HSE06 hybrid DFT predicts that NH<sub>4</sub>CuPO<sub>4</sub>·H<sub>2</sub>O [P2<sub>1</sub>/c, No. 14] has a largest sphere-integrated Cu moment magnitude of 0.77 μ_B.
r2SCAN meta-GGA predicts that Y<sub>2</sub>Cu<sub>3</sub>Sn<sub>6</sub> [I4mm, No. 107] has a worst-axis resistivity scaling figure of merit ρ<sub>0</sub> × λ of 36.0 ×10⁻¹⁶ Ω m².
r2SCAN meta-GGA predicts that TaNbMo [Fmm2] has a mean atoms-in-molecules (AIM) charge on Ta of 0.13 e, a mean atoms-in-molecules (AIM) charge on Nb of 0.26 e and a mean atoms-in-molecules (AIM) charge on Mo of -0.38 e.
r2SCAN meta-GGA gives baddeleyite-type niobium oxynitride [P2<sub>1</sub>/c, No. 14] an electron DOS effective mass of 1.3 m₀, an electron effective density of states (Nc) at 300 K of 3.6e+19 cm^-3, an energy of the next conduction band above the lowest one of 0.33 eV, a valence-band hole effective mass of 1.5 m₀, a hole DOS mass m<sub>dh</sub> of 3.1 m₀ and an effective density of states in the valence band at 300 K of 1.4e+20 cm^-3.
r2SCAN meta-GGA predicts that RhGeO4 [Cmmm] has a net magnetization of 0.00 Bohr magnetons per atom.
r2SCAN meta-GGA gives Sc<sub>2</sub>ZrSe [Cmcm, No. 63] an elastic constant C<sub>11</sub> of 171 GPa, an elastic constant C<sub>12</sub> of 46.9 GPa, an elastic constant C<sub>13</sub> of 68.1 GPa, an elastic constant C<sub>22</sub> of 154 GPa, an elastic constant C<sub>23</sub> of 51.0 GPa and an elastic constant C<sub>33</sub> of 140 GPa.
r2SCAN meta-GGA predicts that Sc<sub>7</sub>Pt<sub>2</sub>Te<sub>2</sub> [Imm2, No. 44] has a mean atoms-in-molecules (AIM) charge on Sc of 1.40 e, a mean atoms-in-molecules (AIM) charge on Pt of -3.20 e and a mean atoms-in-molecules (AIM) charge on Te of -1.69 e.
r2SCAN meta-GGA predicts that Sr<sub>2</sub>MnPt<sub>3</sub>Sb<sub>4</sub> [P-4m2, No. 115] has an unscreened plasma frequency of 3.50 eV, an rms Fermi velocity ⟨v_F²⟩^(1/2) of 6.23 ×10⁵ m/s, a ρλ of 28.0 ×10⁻¹⁶ Ω m², a lowest plasma frequency ω<sub>p</sub> of 2.35 eV, a maximum plasma energy ħω_p of 3.95 eV and a ρ<sub>0λ</sub> along the best axis of 22.0 ×10⁻¹⁶ Ω m².
r2SCAN shifted to the HSE06 gap gives Pr<sub>2</sub>O<sub>2</sub>(CO<sub>3</sub>) [Cmcm, No. 63] a static index of refraction (electronic only) of 1.86, an optical permittivity ε<sub>opt</sub> of 3.46, a n(589 nm) of 1.89, a double refraction at long wavelengths of 0.085, a birefringence at a wavelength of 589 nm of 0.090 and an Abbe number of 47.
r2SCAN meta-GGA gives LiScGe<sub>2</sub>O<sub>6</sub> [P2<sub>1</sub>/c, No. 14] a per-atom electron population of the occupied O(2p) states of 5.0 and a DOS-weighted average of E − E<sub>VBM</sub> over occupied O 2p states of -2.01 eV.
r2SCAN+U+rVV10 gives TlTiSnCl6 [C2/c] a magnetization of 0.045 T.
r2SCAN+U predicts that Al<sub>2</sub>CrO<sub>5</sub> [Cmcm, No. 63] has a net magnetization of 0.00 Bohr magnetons per atom.